Simulation summary

compound & symmetry & case & functional & remark & result \\
\hline
the gas-phase reaction Ru(cyclo[CHCHCHCHN])(EtCp) + C6H5OH → Ru(OC6H5)(EtCp) + cyclo[CHCHCHCHNH] & - & second reactant: a molecular model of a phenolic hydroxyl; surface modeled: an oxidised carbon mask, or a resist & r2SCAN-D4//ωB97X-D3(BJ) & not checked against measurements; the new group bends back onto the metal, which a surface may not allow & enthalpy change of the reaction at 298 K 107.9 kJ/mol \\
180°-twisted heterobilayer of SnSe$_2$ atop ZrSe$_2$ with the stacking sequence AbC BaC & - & site letters run upward, cations lowercase and anions uppercase, layers constrained to equal in-plane lattice constants & optB86b-vdW & not checked against measurements; sensitive to the choice of valence shells & E − E(AbC AcB) 15.22 meV per unit cell; spacing of the atomic planes bounding the van der Waals gap 3.092 Å \\
4H-CSi & - & vacancy–F complex (v$_{C}$–F$_{C}$), 4H polytype, charge 0, spin 1/2, on the quasi-cubic site of C and the quasi-cubic site of C, about C1 symmetry, nucleus: F with 2 Si at 1.80 to 1.86 Å, part of the defect, 2.57 Å from the atom with the most spin & r2SCAN on HSE06 geometries & - & net unpaired spin inside the atomic Voronoi polyhedron 0.098 electrons \\
CoCl$_2$(10$\bar{1}$4) & - & reaction Co* + 2 Cl* + 2 CH4(g) → Co vacancy + Co(CH3)2(g) + 2 HCl(g) at a top Co atom (originally bonded to 5 Cl), surface area of 1.49 nm² per cell & rev-vdW-DF2//r2SCAN+rVV10 & r2SCAN+rVV10 missed its lab check on which materials etch & energy of the overall reaction per atom removed 5.97 eV \\
LiPd & P$\bar{6}$m2, No. 187 & single-crystalline, specularity parameter p = 0, average over crystal orientations & r2SCAN + a Boltzmann size-effect model & not checked against measurements; its bulk resistivity comes from a calculation that missed its lab check & thin-film resistivity at 295 K and 5 nm thickness 20.3 μΩ-cm; thin-film resistivity at 295 K and 10 nm thickness 13.1 μΩ-cm; thin-film resistivity at 295 K and 20 nm thickness 8.99 μΩ-cm; thin-film resistivity at 295 K and 50 nm thickness 6.27 μΩ-cm \\
bare (110) face of molybdenum & - & acetylacetone (enol) adsorbed, A = 1.12 nm² per cell & optB88-vdW//r2SCAN+rVV10 & not checked against measurements & non-dissociative adsorption energy (negative if bound) -2.43 eV \\
antiferrodistortive O$_3$SrTi & - & titanium–oxygen divacancy (v$_{Ti}$–v$_{O}$), charge -2, on the O site with 2 Ti at 1.96 Å and 4 Sr at 2.67 to 2.85 Å, atom: Ti with 5 O at 1.78 to 1.95 Å, 2.1 Å from the defect & PBEsol ΔSCF on r2SCAN geometries & such values missed their lab check, which had only other elements & Ti 2p binding energy shift with respect to the pristine bulk -0.27 eV \\
amorphous InGaZnO_x (In/Ga/Zn molar ratio 10/1/1) & - & H atom (neighbours In at 1.90 Å (which has 5 O), In at 2.25 Å (4 O); nearest O at 2.71 and 2.80 Å) at an O vacancy holding one H (charge +1; as H on metal; the missing O was bonded to 3 In; nearest metals In at 2.1 Å, In at 2.3 Å, In at 2.4 Å, In at 2.9 Å and Zn at 3.2 Å) & LAK on r2SCAN geometries & such values missed their lab check, which had only other elements; a learned potential made the glass & ²H QCC (C_Q) 0.034 MHz; EFG asymmetry parameter η 0.62 \\
Hf-doped ZnO (P63mc, 2.08% of Zn sites substituted, 8.8×10²⁰ cm⁻³) & - & neutral dopants in a periodic supercell, undoped r2SCAN lattice parameters, without SOC & LAK on r2SCAN geometries & not checked against measurements & Fermi level position with respect to the conduction band edge (E$_F$ − E$_c$) 1.415 eV \\
BuOH adsorbed on bare θ-TaN(0001), ending in Ta & - & coverage 1.12 per nm², intact & vdW-DF2 & the same calculation in r2SCAN+rVV10 missed its lab check; the surface is metastable, as it has a lower form; at best metastable, as a reacted form is lower in r2SCAN+rVV10 & electronic adsorption energy ΔE$_{ads}$, exothermic negative -0.97 eV \\
gaseous LuCl & - & name: lutetium monochloride & CCSD(T)//ωB97X-D3(BJ) & not checked against measurements; includes a large, rough spin-orbit shift & vertical electron affinity (VEA) 0.35 eV \\
M-phase (P21/c) ZrO$_2$ (001) film with 6 layers of metal ions and vacuum on both sides & - & 1 NH$_3$ adsorbed on each surface per 27 Å² cell & HSE06 on r2SCAN+rVV10 geometries & not checked against measurements; sensitive to the arrangement of H & absolute vacuum-level difference between the two surfaces 0.00 eV; IP − IP_bare (each from the bulk valence band edge and averaged over both faces) -1.11 eV \\
SiO$_2$(101) surface (α-cristobalite) bearing 4.9 OH/nm² as single silanols & - & reaction O-Ta(NMe2)4* + H → O-Ta(NMe2)3(NMeCH2)* + H2 (hydrogen abstraction by a radical; following O-H* + Ta(NMe2)5 → O-Ta(NMe2)4* + HNMe2; the grafted Ta is bonded to one O of the surface), A = 1.63 nm² per surface cell & r2SCAN+rVV10 & not checked against measurements & activation energy from the adsorbed state 0.01 eV; saddle-point energy relative to the separated reactants -0.08 eV; reverse reaction barrier relative to the adsorbed product state 0.77 eV; energetic span of the reaction path, desorption included (largest rise from any state to a later one) 0.03 eV \\
gas-phase reaction Se(OEt)2 → Se(OEt) + OEt & - & - & a collision-limit estimate on ωB97M(2)//PBE0-D3(BJ) & not checked against measurements & log10 k$_∞$ (s⁻¹), upper bound, 200 °C -7.1; log10 k$_∞$ (s⁻¹), upper bound, 300 °C -2.3; log10 k$_∞$ (s⁻¹), upper bound, 400 °C 1.0 \\
F-terminated amorphous Al$_2$O$_3$ (7.2 F nm⁻²) & - & surface Al atom (bonded to F and 3 O, and to 2 F of the adsorbate; 3.4 Å below the adsorbate-free surface's top heavy atom) beside intact adsorbed WF6, adsorbed at a surface density of 0.90 × 10¹⁴ per cm² & r2SCAN+rVV10 & one small patch, and a learned potential made the glass; the surface is metastable, as it has a lower form; a bond of the surface opens & bond distance R(Al–F) 1.77 Å; minimum bond distance r$_{min}$(Al–O) 1.80 Å; max. Al-O bond distance 1.89 Å; shortest Al(surface)–F(adsorbate) bond length 1.88 Å; distance from Al to its farthest bonded F neighbour in the adsorbate 2.00 Å \\
Sb_Ru defect 2.2 Å beneath the CsCl-type RuSi(110) surface with mixed Ru/Si termination & - & - & RPBE on rescaled rev-vdW-DF2 geometries & the same calculation in rev-vdW-DF2 missed its lab check on pure metals; metastable, as a structure with a displaced host atom lies over 1 eV lower & substitution energy E$_{sub}$ with SbH$_3$ gas minus 3/2 H$_2$ as the Sb reservoir and solid Ru as the Ru reservoir 3.41 eV; E$_{segr}$ from a like site at 4.2 Å depth to this site (negative if exothermic) -1.03 eV \\